Computed values

r2SCAN+rVV10 run on titanium-doped ZrO₂ in the polar Pca2_1 phase, Ti on 6.25% of cation sites, (111) film, equibiaxial strain -3%, one SQS realization, cell contents Zr₃₀Ti₂O₆₄ finished: mean Born effective charge on Ti atoms = 5.24 e, mean Born effective charge on Zr atoms = 5.39 e, mean Born effective charge on O atoms = -2.69 e